bare bixbyite In2O3(111), surface In atom (bonded to 5 O, and to F of the adsorbate; 0.8 Å below the adsorbate-free surface's top heavy atom; one of 2 alike) beside reacted XeF2 (split into FXe (on O) and F (on In)), coverage 0.56 per nm²; HSE06 ΔSCF on r2SCAN+rVV10 geometries (remark: its lab check passed, but had no case like this; its calibration, in a metal, may not carry over; other products may be lower); In 3d5/2 core ionization energy (relative to the vacuum level of the surface with no adsorbate, calibrated using one experimental peak) 449.55 eV